Calculations on a surface O atom (bonded to H and 2 Hf, and to Hf of the adsorbate; 1.1 Å below the adsorbate-free surface's top heavy atom) beside the adsorbed product of the step O-Hf(NEtMe)3* + H2O → O-Hf(NEtMe)2(OH)* + HNEtMe (earlier: Hf(NEtMe)4 binds at O-H and loses NEtMe as HNEtMe) on OH-terminated amorphous HfO2 (6.7 OH nm⁻²) (adsorbed at an areal density of 0.84/nm²) with r2SCAN on r2SCAN+rVV10 geometries (remark: one small patch, and a learned potential made the glass; the product may have lower forms) yield a Bader charge of O (ground state) of -1.42 e and a Bader charge of O (with the core hole, counting its charge) of -0.89 e.